First-principles data

| Formula | System | Theory | Remark | Coverage-induced change in adsorption energy from the clean surface (positive if weaker) [eV] |
|---|---|---|---|---|
| CH2(ads) on CH-precovered Ir(111) with a CH areal density of 7.8 × 10^14 cm⁻² | surface cell area 1.03 nm² | optB88-vdW//rev-vdW-DF2 | the same calculation in rev-vdW-DF2 missed its lab check on clean surfaces; an adsorbed state may be short-lived | 0.29 |
| MoF6 adsorbed on Mo(110) precovered with 23.2 B per nm² | 1.12 nm² cell | optB88-vdW//rev-vdW-DF2 | the same calculation in rev-vdW-DF2 missed its lab check on clean surfaces; it binds differently on the clean surface | 2.28 |
| Si3H8 adsorbed on Si-terminated TaSi2(10-12) precovered with 6.5 I per nm² | surface cell area 1.53 nm² | optB88-vdW//rev-vdW-DF2 | the same calculation in rev-vdW-DF2 missed its lab check on clean surfaces; the surface itself rearranges; an adsorbed state may be short-lived; it may split as it lands; the search may have missed a lower arrangement of the layer; it binds differently on the clean surface | 0.45 |
| EtCp-covered Rh(111) surface (1.9 ligands/nm²) with one O adatom added | surface cell area 1.57 nm² | rev-vdW-DF2 | this method missed its lab check on clean surfaces; the clean surface's cell may differ in width | 0.05 |
| Ru(acac)(CO)2 adsorbed on Ru(0001) precovered with 15.7 Si per nm² | 1.59 nm² cell, acac: acetylacetonate | RPBE//rev-vdW-DF2 | the same calculation in rev-vdW-DF2 missed its lab check on clean surfaces; the search may have missed a lower arrangement of the layer; it binds differently on the clean surface | -1.18 |
| Ti(cyclo[CCHCHCHCH]) adsorbed on Si-terminated C54-TiSi2(111) precovered with 2.2 Ti(Cp) per nm² | surface cell area 1.82 nm² | optB88-vdW//rev-vdW-DF2 | the same calculation in rev-vdW-DF2 missed its lab check on clean surfaces; the clean surface's cell may differ in width | 0.74 |
| Al(CH3)3 adsorbed on Al-terminated RuAl(100) precovered with 14.9 Al per nm² | 1.07 nm² cell | RPBE//rev-vdW-DF2 | the same calculation in rev-vdW-DF2 missed its lab check on clean surfaces; an adsorbed state may be short-lived; the layer is metastable; it binds differently on the clean surface | 0.63 |
| PF3 on the Ni/Si-terminated NiSi(111) surface at an initial Si adatom coverage of 13.0 nm⁻² | surface cell area 1.54 nm² | optB88-vdW//rev-vdW-DF2 | the same calculation in rev-vdW-DF2 missed its lab check on clean surfaces; the search may have missed a lower arrangement of the layer; the clean surface's cell may differ in width | 0.46 |
| Cu(acac)2 adsorbed on Al-terminated θ-CuAl2(001) precovered with 2.7 CH3CH(CH2)CH3 per nm² | 1.83 nm² cell, acac: acetylacetonate | optB88-vdW//rev-vdW-DF2 | the same calculation in rev-vdW-DF2 missed its lab check on clean surfaces; the surface itself rearranges; it may split as it lands; a bond is so stretched that an adsorbate may be little more than its pieces; the search may have missed a lower arrangement of the layer | 0.28 |
| H2 adsorbed on Si-terminated CoSi2(111) precovered with 2.0 Co(Cp) per nm² | surface cell area 1.49 nm² | r2SCAN+rVV10//rev-vdW-DF2 | the same calculation in rev-vdW-DF2 missed its lab check on clean surfaces; the clean surface's cell may differ in width | -0.04 |
| Al(C2H5)3 adsorbed on a NiAl(110) surface terminated by aluminum and nickel and already carrying 1.8 cyclopentadienyl ligands per square nanometer | surface cell area 1.64 nm² | r2SCAN+rVV10//rev-vdW-DF2 | the same calculation in rev-vdW-DF2 missed its lab check on clean surfaces; the clean surface's cell may differ in width | 0.03 |
| SiHI2 adsorbed on Si-terminated NbSi2(10-12) precovered with 6.5 Br per nm² | surface cell area 1.53 nm² | r2SCAN+rVV10//rev-vdW-DF2 | the same calculation in rev-vdW-DF2 missed its lab check on clean surfaces; the surface itself rearranges; the layer rearranges into a higher form than its reference, and a lower one may exist; an adsorbed state may be short-lived | 1.23 |
| SiH3Cl adsorbed on Si-terminated tetragonal MoSi2(112) precovered with 19.4 Mo per nm² | 1.24 nm² cell | r2SCAN+rVV10//rev-vdW-DF2 | the same calculation in rev-vdW-DF2 missed its lab check on clean surfaces; an adsorbed state may be short-lived; it may split as it lands; it binds differently on the clean surface | -0.68 |
| CoCl on the Co/Si-terminated CoSi(100) surface at an initial Si adatom coverage of 15.4 nm⁻² | surface cell area 1.56 nm² | r2SCAN+rVV10//rev-vdW-DF2 | the same calculation in rev-vdW-DF2 missed its lab check on clean surfaces; the surface itself rearranges; the layer rearranges into a higher form than its reference, and a lower one may exist; an adsorbed state may be short-lived; the energy of spin polarization is rev-vdW-DF2's; the layer is metastable; the slab's lower magnetic state isn't used; the clean surface's cell may differ in width | -0.20 |